Simulation summary

[r²SCAN+rVV10] film of orthorhombic Ni2Si(001) on cubic VIr3(100): interface separation energy = 5.08 J/m², shortest interatomic distance across the interface = 2.23 Å, Φ(Ni2Si) − Φ(VIr3) = -0.59 eV
[r²SCAN+rVV10 with HSE06 band edges] cubic Bi2Ir2O7(100)/rhombohedral Cr2O3(01-12) interface (remark: this method failed a lab check: a barrier's change between two metals on one substrate): electron injection barrier = 2.26 eV, hole injection barrier = 2.29 eV
[r²SCAN+rVV10 with dielectric-dependent hybrid r²SCAN band edges] I-42d ZnSnAs2(101) on I-42d ZnGeAs2(101), fit 2 (remark: not checked against measurements): ΔE_v (ZnSnAs2 relative to ZnGeAs2) = 0.01 eV, ΔE_c (ZnSnAs2 relative to ZnGeAs2) = -0.34 eV
[r²SCAN+rVV10] Fm-3m PtSn2(111) on R-3m LiPb(11-20): interface separation energy = 0.97 J/m², shortest interatomic distance across the interface = 2.77 Å, Φ(PtSn2) − Φ(LiPb) = 0.54 eV
[r²SCAN+rVV10] MoTeSe on WSSe: E_bind = 17.61 meV Å⁻², d_interlayer = 3.534 Å, interlayer dipole step = 0.063 eV
[r²SCAN+rVV10 with HSE06 band edges] cubic ScPt(110)/trigonal CaSb2O6(11-20) interface (remark: this method failed a lab check: a barrier's change between two metals on one substrate): electron injection barrier = 0.54 eV, hole injection barrier = 4.26 eV
[dielectric-dependent PBE0] GaN with an a-Mg0.8Zn0.2O0.73N0.18 overlayer (remark: a learned potential made the glass): calculated insulator band gap = 3.351 eV
[r²SCAN+rVV10 with HSE06 band edges] P-4m2 Si3Ge(110) [diamond structure (100)] on P4/nmm LaCuOSe(102): ΔE_v (Si3Ge relative to LaCuOSe) = 0.87 eV, ΔE_c (Si3Ge relative to LaCuOSe) = -0.93 eV
[r²SCAN+rVV10] film of cubic Al(100) on cubic NbO(100): interface separation energy = 2.95 J/m², shortest interatomic distance across the interface = 2.71 Å, Φ(Al) − Φ(NbO) = 0.99 eV
[r²SCAN+rVV10] Au(111) on Nb2O5(110) (B-type pentoxide structure) (remark: this method failed a lab check: a work of adhesion's change between two substrates): work of interfacial separation per unit area = 0.68 J/m², W_adh (upper limit 2 × metal surface energy) = 0.68 J/m², contact angle θ = 116 deg
[r²SCAN] crystalline MoTiN2 gate on a-ZrO2, with 7 O/nm² at the interface (remark: a learned potential made the glass): vacuum work function of the separated metal slab = 6.467 eV
[HSE06 with r²SCAN's spin-orbit shift] vertical WS2/HfS3 heterostructure of monolayers: calculated bandgap of HfS3 = 1.937 eV, calculated bandgap of WS2 = 2.044 eV